According to DFT-r2SCAN, monoclinic Zr2Nb3Ga4 in P2_1/c, monoclinic has a plasma energy of 2.27 eV, a root mean square (RMS) electron velocity on the Fermi surface of 2.48 ×10⁵ m/s, a bulk resistivity × electron mean free path of 25.9 ×10⁻¹⁶ Ω m², a minimum plasma frequency of 1.90 eV, a highest plasma frequency ω_p in any direction of 2.56 eV and a ρ_0λ along the best axis of 20.2 ×10⁻¹⁶ Ω m².

According to DFT-r2SCAN, rhombohedral K3Ac3NpO8 in R-3m, rhombohedral has a V/N of 20.7 Å^3/atom.

According to DFT-r2SCAN, monoclinic BaRhIn in P2_1/c, monoclinic has a C44 of 15.4 GPa, a C55 of 14.8 GPa, a C66 of 13.3 GPa, a C15 of -5.6 GPa, a C25 of -9.4 GPa and a C35 of 2.1 GPa.

According to DFT-r2SCAN, tetragonal LaMgAu2Ga in I-4m2, tetragonal has an average Bader charge of La of 1.66 e, an average Bader charge of Mg of 1.55 e, an average Bader charge of Au of -1.61 e and an average Bader charge of Ga of 0.02 e.

At the r²SCAN+rVV10 level, monoclinic ordered In3.5Ga0.5Bi in C2/c, monoclinic shows a partial DOS of In 5s states at E_F per eV and In atom of 0.11, a partial DOS of In 5p states at E_F per eV and In atom of 0.26, a partial DOS of Ga 4s states at E_F per eV and Ga atom of 0.086, a partial DOS of Ga 4p states at E_F per eV and Ga atom of 0.30, a partial DOS of Bi 6s states at E_F per eV and Bi atom of 0.045 and a partial DOS of Bi 6p states at E_F per eV and Bi atom of 0.43.

At the DFT-r2SCAN level, monoclinic PtCu2Au8 in C2/m, monoclinic shows a formation energy from the elements of -0.01 eV atom⁻¹.

According to DFT-r2SCAN, tetragonal CuGaAl2 in P4/mmm, tetragonal has an ε_1 at 633 nm of -39 and an imaginary part of the relative permittivity at 633 nm of 33.

According to DFT-r2SCAN, monoclinic SrHf(PO4)2 in C2/m, monoclinic has a C46 of -17.8 GPa.

At the DFT-r2SCAN level, MgRhAsO6 in P-31c shows a net magnetization of 0.00 Bohr magnetons per atom.

At the DFT-HSE06 level, monoclinic NaRuOBr4 in C2/m, monoclinic shows a magnitude of the largest Ru magnetic moment within atomic spheres of 0.38 μB.

At the DFT-r2SCAN level, tetragonal Li6NI3 in I4/m, tetragonal shows an average Bader charge of Li of 0.89 e, an average Bader charge of N of -2.51 e and an average Bader charge of I of -0.94 e.

According to DFT-HSE06, cubic NiMnTe in F-43m, cubic has a calculated smallest direct gap of 0.28 eV.